Computed values

At the DFT (PBEsol) level, ZrC in P63mc shows a computed band gap of 0.50 eV.
According to PET-MAD-S 1.6 (machine-learned potential), ordered Cd0.25Zn0.75Se in P-43m has a shear modulus (VRH average) of 25.15 GPa, a Young's modulus (Voigt–Reuss–Hill average) of 65.78 GPa, a stiffness matrix element C11 of 78.57 GPa, a stiffness matrix element C12 of 46.19 GPa and a stiffness matrix element C44 of 33.80 GPa.
At the DFT (PBEsol) level, TaTi3Si3Ge in Pm shows a cell volume per atom of 14.9 Å^3/atom.
According to DFT-LDA, SbAlSe2Te in R3m has a cell volume per atom of 25.0 Å^3/atom.
At the HSEsol level, ordered HfGe0.5Si0.5O4 in I-4m2 shows a computed direct band gap of 6.722 eV.
At the DFT-LDA level, Mo3ReS8 in Pmm2 (+0.8% biaxial strain in the (010) plane) shows a density of electronic states g(E) within roughly 0.4 eV on either side of the Fermi level of 0.306 states/eV per atom.
At the DFT (PBE) level, PtNiGeSi in Pm shows an a-axis lattice constant of 5.489 Å, a b of 3.533 Å, a c-axis lattice parameter of 6.006 Å, a mass density of 10.11 g/cc, a mean nearest-neighbour (NN) spacing of 2.377 Å and a cell angle beta (conventional cell) of 90.14 deg.
At the WC level, RbLaS2 in R-3m (-2% biaxial strain in the (0001) plane) shows a strain energy of 7.164 meV atom⁻¹ and a mean in-plane stress σ∥ (positive = tensile) of -1.801 GPa.